Calculations on La5Sb4S (space group I4/m, #87) with r2SCAN+rVV10 yield a formation energy per atom of -1.69 eV atom⁻¹.

With r2SCAN+rVV10, we obtain for 1:2 ordered perovskite barium calcium niobate a formation energy per atom of -3.31 eV atom⁻¹.

Calculations on Sr5Ti5O13 (space group P4/m) with r²SCAN yield a formation energy per atom of -3.24 eV atom⁻¹.

Calculations on GaNbO3 (space group C2/m, #12) with HSE06 yield a formation energy per atom of -2.11 eV atom⁻¹.